We ran r2SCAN on HSE06 geometries on the Fe interstitial in beta-Si3N4 (charge +1, spin 3/2, about S6 symmetry, nucleus: N with 3 Si at 1.75 to 1.76 Å, 2.44 Å from the atom with the most spin, mean of 6 alike) (remark: in a test radical the isotropic part was over 25% off the all-electron value) and found that its a_iso(¹⁴N) is 2.75 MHz and its dipolar hyperfine coupling T of ¹⁴N (A∥ = A_iso + 2T) is 0.68 MHz.